Q: What does r²SCAN on HSE06 geometries give for F on O's site next to Sc on Hf's site in monoclinic HfO2 (P21/c) (charge -1, spin 1/2, on the O site with 3 Hf at a mean 2.08 Å, about C1 symmetry, nucleus: O with 4 Hf at 2.12 to 2.28 Å, 2.13 Å from the atom with the most spin) (remark: in a test radical the isotropic part was over 25% off the all-electron value)?
A: The isotropic ¹⁷O hyperfine coupling a is -9.52 MHz and the axial ¹⁷O hyperfine coupling b (A∥ = a + 2b) is -6.87 MHz.

Q: What does r²SCAN on HSE06 geometries give for C on O's site next to C on O's site in alpha-Al2O3 (R-3c) (charge -1, spin 1/2, about C1 symmetry, nucleus: O with 4 Al at 1.83 to 2.10 Å, 3.56 Å from the atom with the most spin) (remark: in a test radical the isotropic part was over 25% off the all-electron value)?
A: The isotropic ¹⁷O hyperfine coupling a is -10.9 MHz and the axial ¹⁷O hyperfine coupling b (A∥ = a + 2b) is -1.94 MHz.